Simulation summary

| Crystal | Symmetry | Case | Functional | Total magnetic moment per atom [Bohr magnetons per atom] |
|---|---|---|---|---|
| SrFe2ZrO6 | Imm2 | +1% biaxial strain in the (001) plane | PBE | 0.7 |